Simulation summary

[HSE06] YMoB4 (Pbam): computed VBM–CBM gap = 0.52 eV [measured: band gap 0.28 eV (resistivity vs temperature)]
[r²SCAN] Ti3NbAl2 (P-3m1): bulk elastic modulus = 130 GPa
[r²SCAN] Al2CoY (Cmcm, #63): bulk elastic modulus = 95 GPa
[G0W0 from r2SCAN] Hf3Sc4O12 (P-1, #2): min. E_g^dir (G0W0, r2SCAN start) = 6.75 eV, G₀W₀/r²SCAN gap difference E_g(direct) − E_g(fundamental) = 0.04 eV
[r2SCAN+rVV10] La2Te5 (Cmcm): theoretical density = 6.75 g/cm³, energy relative to competing phases = 1 meV per atom, crystal binding energy relative to isolated atoms = 4.39 eV atom⁻¹, N(E_F) = 0.18 per eV per atom
[the RPA on the bulk modulus (on r2SCAN's orbitals)] ZnPdZr6 (I4/mmm, #139): random phase approximation (RPA) bulk modulus B = 110.5 GPa
[r²SCAN] AlSc5Se4 (I4/m, #87): net magnetization = 0.00 μB per atom
[r²SCAN] MgY3N (Imma, #74), (011) facet: WF = 3.87 eV
[r²SCAN] Ti5HfN5 (C2/m, #12): cell volume per atom = 10.8 Å3/atom
[r2SCAN+rVV10] Cu2SiTe3 (Cc): bulk elastic modulus = 62 GPa
[r²SCAN] CdCa2P2 (Cmc2_1, #36): shear modulus μ = 34 GPa, elastic modulus (E) = 84 GPa
[r²SCAN] Ba3GaB3O9 (R-3, #148): net magnetization = 0.00 μB per atom